the fcc Cu Σ13 (320)[001] symmetric tilt grain boundary containing In (A = 0.69 nm² per solute) was studied in r2SCAN meta-GGA (remark: only its sign was checked against measurements), where its Rice-Wang change in work of separation per solute atom, solute left in its as-cleaved position (negative if embrittling) equals -0.34 eV and its Δ(2γ_int), solute left at its as-cleaved site equals -0.08 J/m2. Within HSE06 on r2SCAN geometries, zinc-blende SiC (3C, F-43m) with 6.25% Bi substitution on the Si sublattice (3.0×10²¹ dopants/cm³) (neutral dopants in a periodic supercell, undoped r2SCAN lattice parameters, without SOC) (remark: this method missed its lab check) is found to have a calculated ΔEg (undoped host, same electron density, jellium background) of -0.108 eV, a m*_opt (undoped host + jellium, same electron concentration) of 0.392 m_0 and an unscreened Drude plasma energy with the dopants replaced by jellium at the same free-electron density of 3.26 eV. the gas-phase reaction MoOF4 + SiF(OSiH3)3 → Mo(OSi(OSiH3)3)F5 (second reactant: a molecular model of a fluoride; surface modeled: silica) was studied in transition-state theory with Eckart tunneling on ωB97M-V//ωB97X-D3(BJ) (ωB97X-V for some structures) (remark: not checked against measurements), where its base-10 logarithm of the limiting high-pressure rate constant k∞ in cm³ molecule⁻¹ s⁻¹ at 100 °C equals -33.1, its base-10 logarithm of the limiting high-pressure rate constant k∞ in cm³ molecule⁻¹ s⁻¹ at 200 °C equals -29.4, its base-10 logarithm of the limiting high-pressure rate constant k∞ in cm³ molecule⁻¹ s⁻¹ at 300 °C equals -27.0 and its base-10 logarithm of the limiting high-pressure rate constant k∞ in cm³ molecule⁻¹ s⁻¹ at 400 °C equals -25.3. The band of the O-H stretch of hydrogen-bonded OH bonded to two Hf (one mode per cell) at the reacting site after the step O-H* + SiMe2(NMe2)2 → O-SiMe2(NMe2)* + HNMe2 on hydroxylated (1̄11)-oriented monoclinic HfO₂ surface with 2.3 × 10¹⁴ terminal and 2.3 × 10¹⁴ bridging OH per cm² (in-plane cell area of 1.3 nm²) was studied in rev-vdW-DF2 (remark: such values missed their lab check in r2SCAN+rVV10; the product may have lower forms), where its band position (harmonic approximation) equals 3391 cm-1. I2 adsorbed on Si-terminated IrSi(011) (axes b < a < c) was studied in rev-vdW-DF2 (remark: this method missed its lab check; some starts fell apart, so it may be short-lived), where its energy of adsorption (negative = exothermic) equals -1.13 eV and its ΔE_form (ref. HI(g) and H₂(g)) equals -1.12 eV. Within r2SCAN meta-GGA, heavily doped SiGe (F-43m) with 3.7% substitution of Si by Bi ([Bi] = 8.7×10²⁰ cm⁻³) (long-range-ordered alloy, regularly spaced neutral dopants, constrained to the pristine r2SCAN cell, no SO coupling) (remark: the same calculation in HSE06 missed its lab check) is found to have a calculated ΔEg (undoped host, same electron density, jellium background) of -0.010 eV, a m*_opt (undoped host + jellium, same electron concentration) of 0.376 m_0 and an unscreened Drude plasma energy with the dopants replaced by jellium at the same free-electron density of 1.78 eV. Within r2SCAN-D4//ωB97X-D3(BJ), gaseous TeBr (name: tellurium monobromide) (remark: not checked against measurements) is found to have an IP_vert of 8.61 eV, an adiabatic ionisation energy of 8.60 eV, an electron affinity (vertical) of 2.11 eV, an EA (adiabatic) of 2.25 eV and a VDE (anion) of 2.28 eV. the gas-phase dissociative ionization e⁻ + BH2(NEtMe) → BH2 + NEtMe⁺ (rearranged) + 2 e⁻ was studied in r2SCAN-D4//ωB97X-D3(BJ) (remark: not checked against measurements), where its thermochemical onset at 0 K equals 10.64 eV.